Calculated properties

Calculations on KAsO$_{2}$ (Pbcm) with r²SCAN yield a bulk modulus B of 25 GPa. With r²SCAN, we obtain for NbW4 (C2/m) a bulk modulus B of 289 GPa. With r²SCAN, we obtain for Hf$_{4}$GaSnN$_{2}$ (P$\bar{6}$m2) a bulk modulus B of 166 GPa. With r2SCAN+rVV10, we obtain for La4PSe3 (Cmmm) a bulk modulus B of 75 GPa. With r²SCAN, we obtain for Ti$_{5}$CuSb$_{3}$ (P6$_{3}$/mcm) a bulk modulus B of 129 GPa. With r2SCAN+rVV10, we obtain for C3H9AlCl2OSi (P2_1/c) a bulk modulus B of 8 GPa. Calculations on YAgZnGa$_{2}$ (I$\bar{4}$m2) with r²SCAN yield a bulk modulus B of 89 GPa. Calculations on MnPt3Cu (Cmcm) with r²SCAN yield a bulk modulus B of 208 GPa.